First-principles data

hexagonal Y3MnAl3SiGe in P-6, #174 (spins alternating (10-11) planes) was studied in r2SCAN meta-GGA, where its net magnetic moment μ equals 0.0 Bohr magnetons per atom.